With HSE06 on r²SCAN geometries, we obtain for a Zn atom (bonded to 4 O at 1.89 to 2.12 Å) in amorphous In-Ga-Zn oxide (In:Ga:Zn = 5:1:6) (defect-free, quenched sample 4) (remark: such values missed their lab check; a learned potential made the glass) a C_Q(⁶⁷Zn) of -31.0 MHz.
Calculations on a surface Al atom (bonded to 3 N, and to Cl of the adsorbate; 0.1 Å below the adsorbate-free surface's top heavy atom) beside reacted SiH2Cl2 (split into ClH2Si (on Al and N) and Cl (on Al)) on clean AlN(10-10) surface (coverage 1.08 × 10¹⁴ cm⁻²) with HSE06 ΔSCF on r²SCAN+rVV10 geometries (remark: its lab check passed, but had no case like this; other products may be lower) yield an Al 2p3/2 binding energy shift relative to the substrate peak of 0.50 eV.
Calculations on RbBi2 (Fd-3m) (r2SCAN structure) with PBEsol + Boltzmann transport with a constant mean free path (remark: the same calculation in r2SCAN missed its lab check; without dispersion, so weakly bound layers or chains may lie too far apart) yield a weak-field ordinary Hall coefficient at 295 K of -0.614 ×10⁻¹⁰ m³/C.
Calculations on a Ga atom (bonded to 4 O; 3.77 Å from the defect) at interstitial H (charge +1; as a hydroxyl; nearest metals In at 2.5 Å, Zn at 2.6 Å, Zn at 2.8 Å, Ga at 2.9 Å and Zn at 3.2 Å) in underdense amorphous InGaZnO4 of density 5.53 g/cm³ with HSE06 on r²SCAN geometries (remark: such values missed their lab check; a learned potential made the glass) yield a ⁷¹Ga C_Q of 23.5 MHz.
Calculations on a Ga monovacancy (V_Ga) in β-Ga2O3 (C2/m) (Ga site, CN = 4 (O), d_avg = 1.84 Å, M = 1 μB (q = -2), 0 μB (q = -3), metastable at q = -2) with DD-r²SCAN (remark: one charge is never the lowest (negative U); the host also self-traps holes; such values missed their lab check) yield a vertical transition energy for radiative hole capture, initial charge state -3 of 1.37 eV and an optical ionization energy (vertical) for hole detrapping from charge -2 of 4.13 eV.
Calculations on the first transition state in the aqueous cleavage of the Si-C bond of Si(CH3)3-CH3 (a cluster model of a low-k organosilicate) by HF (3 further explicit waters, etchant at 1 mol/L, direct path with no adduct; at this point: H transfer) with B3LYP-D4/C-PCM yield an interatomic distance r(Si-C) for the bond to the departing group of 2.066 Å and an imaginary frequency magnitude of 489 cm^-1.
Calculations on substitutional gold on an tantalum site in a-Ta50Si20N30 (averaged over the different sites) with r2SCAN (remark: not checked against measurements; a learned potential made the glass; some hops differ from the host atom's; only 2 sites gave a value; sites were chosen for an easy hop of the host's atom) yield an attractive interaction energy with a neighbouring Ta vacancy (negative if repulsive) of 0.68 eV.
With rev-vdW-DF2, we obtain for the SiI2 adsorbate on the Ni/Si-terminated NiSi(111) facet (remark: this method missed its lab check; the surface itself rearranges; a bond is so stretched that an adsorbate may be little more than its pieces; some starts fell apart, so it may be short-lived) an adsorption energy E_ads (negative = bound) of -2.76 eV and a formation energy referenced to gas-phase HI, SiH4 and H2 of -2.84 eV.